DFT results

With r²SCAN, we obtain for AgGaSeS in Cc, monoclinic a density ρ of 5.19 g cm⁻³, an E_hull (compound itself excluded from the hull) of 3 meV per atom and an E_coh per atom of 3.38 eV atom⁻¹.

Calculations on MnCo₃Ge₂ in P-3m1, trigonal with r²SCAN yield a largest local moment of 3.29 μB, a net magnetization of 1.01 T, an absolute DOS spin polarization at EF of 57 % and an energetic preference for ferromagnetism over the lowest-lying alternative ordering of 57.5 meV per magnetic atom.

Calculations on CrRu in P6₃/mmc, hexagonal with r²SCAN yield a cell volume per atom of 12.6 Å³/atom.

With r2SCAN+U, we obtain for MnPdO₄ in Cmmm, orthorhombic a net magnetic moment μ of 0.00 μ_B/atom.

With r²SCAN, we obtain for Na2HgGeSe4 in I-42m a net magnetic moment μ of 0.00 μ_B/atom.

Calculations on CaLuMn4Si4 in P4/mmm with r²SCAN yield a shear modulus of 61 GPa and a Young modulus of 148 GPa.

Calculations on calcium metatantalate in Pbcn, orthorhombic with HSE yield a calculated lowest direct bandgap of 6.08 eV, a density ρ of 7.23 g cm⁻³ and an E_hull (compound itself excluded from the hull) of 20 meV per atom.

With r2SCAN+rVV10, we obtain for ordered BeTe₀.₅Se₀.₅ in P-4m2, tetragonal a density ρ of 4.74 g cm⁻³ and an E_coh per atom of 3.91 eV atom⁻¹.

Calculations on Be₂(BO₃)F in R-3c, rhombohedral with G0W0 with the Bethe-Salpeter equation (from r2SCAN) yield a calculated optical gap E_opt from G_0W_0 plus the Bethe-Salpeter equation of 8.81 eV, a lowest direct exciton energy (G0W0+BSE) of 8.81 eV and a calculated exciton binding energy Eb accounted for in the optical band gap of 1.24 eV.

Calculations on a (10-14)-oriented surface of NaCaCl₃ in R-3, rhombohedral with r²SCAN yield a surface energy per unit area of 0.25 J m⁻².

With r²SCAN, we obtain for HfAl₂ in I4₁/amd, tetragonal a density ρ of 7.39 g cm⁻³, an E_hull (compound itself excluded from the hull) of 40 meV per atom, an E_coh per atom of 5.02 eV atom⁻¹ and a N(EF) of 0.24 per eV per atom. In the lab, HfAl2 (P63/mmc) shows a density of 7.532 g/cm³ (X-ray).

Calculations on Ba₄SnS₅ in I4, tetragonal with r2SCAN+rVV10 yield an enthalpy of formation of -2.04 eV atom⁻¹.